- monoclinic Si2GeN4 (P2_1/m, No. 11), V_Si^0 (site 1 of 2), calculated in a cell of 28 atoms: DFT-PBEsol mean outward shift of the defect site's first shell of neighbours 0.091 Å, largest shift of a host atom 0.179 Å
- hexagonal ZrWN2 (P-6m2, No. 187), V_Zr^0, calculated in a cell of 32 atoms: DFT-PBEsol mean outward shift of the defect site's first shell of neighbours -0.077 Å, largest shift of a host atom 0.164 Å
- tetragonal LiScO2 (lithium scandium oxide) (I4_1/amd, No. 141), V_O^0, calculated in a cell of 32 atoms: DFT-PBEsol mean outward shift of the defect site's first shell of neighbours 0.041 Å, largest shift of a host atom 0.104 Å
- orthorhombic SiGe7 (Pmm2, No. 25), V_Ge^0 (site 5 of 5), calculated in a cell of 32 atoms: DFT-PBE mean outward shift of the defect site's first shell of neighbours -0.187 Å, largest shift of a host atom 0.325 Å
- hexagonal InGa2P3 (P6_3mc, No. 186), V_Ga^0 (site 1 of 2), calculated in a cell of 36 atoms: DFT-r2SCAN mean outward shift of the defect site's first shell of neighbours -0.134 Å, largest shift of a host atom 0.452 Å
- tetragonal Bi2Pd (I4/mmm, No. 139), V_Bi^0, calculated in a cell of 27 atoms: r2SCAN+D3(BJ) mean outward shift of the defect site's first shell of neighbours 0.093 Å, largest shift of a host atom 0.202 Å
- alpha-PbO2-type zinc(II) fluoride, V_Zn^0, calculated in a cell of 24 atoms: DFT-r2SCAN mean outward shift of the defect site's first shell of neighbours 0.185 Å, largest shift of a host atom 0.211 Å
- Cu2FeSSe2 (P3m1), neutral Fe-on-Cu antisite (next to 4 S), 36-atom cell: DFT-PBEsol mean outward shift of the defect site's first shell of neighbours -0.048 Å, largest shift of a host atom 0.085 Å